formula & case & method & remark & energy of reaction of ½F2 with the oxygen vacancy of charge 0 to give a filled site of charge +1 (Fermi level at the bottom of the conduction band, negative if energetically favourable) [eV] & energy of reaction of ½F2 with the oxygen vacancy of charge +2 to give a filled site of charge +1 (Fermi level at the bottom of the conduction band, negative if energetically favourable) [eV] \\
\hline
F occupying the oxygen site in underdense a-InGaZnO4 (ρ = 4.75 g cm⁻³) & where the host O had one 1.80 Å bond to Ga and two bonds to Zn of 1.91 and 2.10 Å & r²SCAN & a learned potential made the glass; not checked against measurements; one site in one model & -4.20 & -5.79 \\